Computed values

| formula | symmetry | functional | electronic DOS in a window of about ±0.4 eV centered on the Fermi energy [states/eV per atom] |
|---|---|---|---|
| AgAu$_2$Mg$_4$Rh | R$\bar{3}$m | PBEsol | 0.338 |